With DFT (r2SCAN), we obtain for a hydrogen interstitial defect (H(i)) in bixbyite Sc2O3 a transition level ε(+1/−1) measured from the VBM of 2.97 eV.